First-principles data

optB88-vdW//r2SCAN+rVV10 run on Cu (111), bare, reaction RuO4 → RuO3* + O* at a full inhibitor layer of hexafluoroacetylacetone (enol) (bound by Hhfac → C5HO2F6* + ½ H2; 2.7 per nm²), less one molecule per cell,, supercell area of 1.48 nm² (remark: not checked against measurements; the inhibitors move aside, over an unknown barrier) finished: energy change of reaction from isolated reactants to adsorbed products = -2.28 eV
RPBE on r2SCAN geometries run on tetragonal tungsten disilicide (space group I4/mmm), (110) stacking fault, displacement vector 1/4[1-11] (remark: the same calculation in r2SCAN missed its lab check) finished: planar fault energy = 465 mJ/m²